{"formula": "amorphous SiO₂ with 4.1 OH/nm²", "case": "HfCl4 adsorbed on a full inhibitor layer of phenol (bound by phenol + OH* → C6H5O* + H2O; 4.1 per nm²), 1.45 nm² cell", "xc": "transition-state theory on HSE06-D3(BJ)//r²SCAN+rVV10", "remark": "not checked against measurements; one patch of a glass that a learned potential made; the slab has a lower form; with estimated vibrations", "Arrhenius activation energy of molecular desorption (250 °C) [eV]": 0.57, "log10 of the rate constant of molecular desorption in s⁻¹ (150 °C)": 9.7, "log10 of the rate constant of molecular desorption in s⁻¹ (250 °C)": 11.0, "log10 of the rate constant of molecular desorption in s⁻¹ (350 °C)": 11.8}